{"compound": "strontium chlorite", "space_group": "Amm2", "method": "G0W0@r²SCAN", "minimum direct G0W0 band gap (r2SCAN starting point) [eV]": 5.24, "difference between the direct and fundamental band gaps (G0W0 from r2SCAN) [eV]": 0.20}